First-principles data

Crystal	Space group	Method	Remark	Calculated VBM–CBM gap [eV]	experiment
Na8La10N2S17	#8	hybrid DFT (HSE06)	-	1.84	-
MnBe2P2	P-3m1	hybrid DFT (HSE06)	-	0.61	-
titanium oxide TiO2	#12	hybrid DFT (HSE06)	-	3.86	TiO2 (phase not stated): band gap 3.0 eV (bulk)
MgIn2Se2S2	Imma	DD-r2SCANH with spin-orbit coupling	-	1.68	-
AgMg2ZnGaTe5	C2221	hybrid DFT (HSE06)	-	2.14	-
Sn(PO4)F	#85	hybrid DFT (HSE06)	-	5.09	-
Ba2CaZrH2O4	#127	DFT (r2SCAN)	-	3.42	-
zirconium chloride ZrCl4	#18	r2SCAN+rVV10	-	3.63	-
Tm3BO6	#36	hybrid DFT (HSE06)	4f levels left out	6.37	-
hafnium silicide Hf5Si3	#193	DFT (r2SCAN)	-	0.00	-
Mg2SeS	Pmma	DFT (r2SCAN)	-	3.12	-
aluminum hafnium tantalum oxide AlHfTaO6	#60	hybrid DFT (HSE06)	-	5.30	-
sodium rhenium nitride NaReN2	#187	r2SCANh	-	0.71	-
BeAl2O4	Pmma	hybrid DFT (HSE06)	-	6.72	BeAl2O4 (Pnma): band gap 9.0 eV (approximate value)
Ni2W(CN)8	#140	evGW0	-	3.16	-
DyBO3	R-3c	hybrid DFT (HSE06)	4f levels left out	6.92	-
CsCl-type CoBe	-	DFT (r2SCAN)	-	0.00	-
MgHg2CdSe4	I-42m	hybrid DFT (HSE06)	-	1.13	-
Ru8Al3Ge4Si3	#99	DFT (r2SCAN)	-	0.00	-
Sn16OTe15	#229	HSEsol	-	0.00	-
Co12PdCu2	C2/m	DFT (r2SCAN)	-	0.00	-
Mg3W4Se8Br6	#149	G0W0 with spin-orbit coupling	-	1.85	-
BiAsO3	#14	G0W0 with spin-orbit coupling	-	3.73	-
ordered Hf0.5Zr0.5I4	#3	DFT (r2SCAN)	-	2.23	-